According to r²SCAN+U with the gap of HSE06, with independent particles, Ni4TaNb3Sb4O24 (P2, #3) (gap: HSE06, wavelength: 193, period: 100, width: 30, height: 150) has a film's refractive index n at 193 nm of 2.20 and a film's extinction coefficient k at 193 nm of 1.15.

At the r²SCAN with the gap of HSE06, with independent particles level, SrMg3SiN4 (P4_2/m, #84) (gap: HSE06, wavelength: 193, period: 100, width: 30, height: 150) shows a film's refractive index n at 193 nm of 2.30 and a film's extinction coefficient k at 193 nm of 1.03.

At the r²SCAN+D4 with the gap of G₀W₀@r²SCAN, with independent particles level, Cd2Te3I2Br2 (P-3m1) (gap: G0W0, wavelength: 193, period: 100, width: 30, height: 150) shows a film's refractive index n at 193 nm of 1.98 and a film's extinction coefficient k at 193 nm of 1.23.

According to r²SCAN+rVV10 with the gap of G₀W₀@r²SCAN, with independent particles, Sb8O8BrCl3F4 (P1, #1) (gap: G0W0, wavelength: 193, period: 100, width: 30, height: 150) has a film's refractive index n at 193 nm of 2.56 and a film's extinction coefficient k at 193 nm of 0.99.

At the r²SCAN, with independent particles level, Li2SnSe2Cl2 (R-3m, #166) (gap: own, wavelength: 193, period: 100, width: 30, height: 150) shows a film's refractive index n at 193 nm of 1.92 and a film's extinction coefficient k at 193 nm of 1.78.

At the r²SCAN with the gap of G₀W₀@r²SCAN, with independent particles level, CaY4ReIr2AlH24 (R3m, #160) (gap: G0W0, wavelength: 193, period: 100, width: 30, height: 150) shows a film's refractive index n at 193 nm of 3.00 and a film's extinction coefficient k at 193 nm of 1.20.

According to r²SCAN with the gap of HSE06, with independent particles, Ag3TaS4 (P-43m, #215) (gap: HSE06, wavelength: 193, period: 100, width: 30, height: 150) has a film's refractive index n at 193 nm of 1.94 and a film's extinction coefficient k at 193 nm of 1.05.

At the r²SCAN, with independent particles level, KTaSb2O6 (Pa-3, #205) (gap: own, wavelength: 193, period: 100, width: 30, height: 150) shows a film's refractive index n at 193 nm of 1.72 and a film's extinction coefficient k at 193 nm of 1.16.

At the r²SCAN with the gap of HSE06, with independent particles level, La4SbO4Cl (Cmmm, #65) (gap: HSE06, wavelength: 193, period: 100, width: 30, height: 150) shows a film's refractive index n at 193 nm of 2.47 and a film's extinction coefficient k at 193 nm of 1.31.

According to PBEsol, with independent particles, La7Mg2N8 (P-3m1) (gap: HSE06, wavelength: 193, period: 100, width: 30, height: 150) has a film's refractive index n at 193 nm of 2.26 and a film's extinction coefficient k at 193 nm of 1.44.

At the r²SCAN with the gap of HSE06, with independent particles level, Ba2ZrON2 (P4/nmm) (gap: HSE06, wavelength: 193, period: 100, width: 30, height: 150) shows a film's refractive index n at 193 nm of 2.39 and a film's extinction coefficient k at 193 nm of 1.06.

According to r²SCAN with the gap of HSE06, with independent particles, SbOCl (antimony oxychloride) (R-3, #148) (gap: HSE06, wavelength: 193, period: 100, width: 30, height: 150) has a film's refractive index n at 193 nm of 2.19 and a film's extinction coefficient k at 193 nm of 1.39.

According to r²SCAN with the gap of HSE06, with independent particles, BaZrN2 (P4/nmm, #129) (gap: HSE06, wavelength: 193, period: 100, width: 30, height: 150) has a film's refractive index n at 193 nm of 2.36 and a film's extinction coefficient k at 193 nm of 1.42.

According to r²SCAN with the gap of HSE06, with independent particles, Fe3ScO6 (Ia-3, #206) (gap: HSE06, wavelength: 193, period: 100, width: 30, height: 150) has a film's refractive index n at 193 nm of 2.28 and a film's extinction coefficient k at 193 nm of 1.08.

According to r²SCAN+U with the gap of HSE06, with independent particles, AgPb2IO6 (Pa-3, #205) (gap: HSE06, wavelength: 193, period: 100, width: 30, height: 150) has a film's refractive index n at 193 nm of 2.45 and a film's extinction coefficient k at 193 nm of 0.93.

According to r²SCAN+rVV10 with the gap of G₀W₀@r²SCAN, with independent particles, HgAsO2 (P21/c) (gap: G0W0, wavelength: 193, period: 100, width: 30, height: 150) has a film's refractive index n at 193 nm of 2.57 and a film's extinction coefficient k at 193 nm of 1.46.